Formula & Space group & Case & Theory & Workfunction [eV] \\
\hline
Nb$_2$RhAl$_3$ & P6$_3$/mmc, #194 & (10$\bar{1}$0) slab, 4.5 Å film & DFT (PBEsol) & 3.98 \\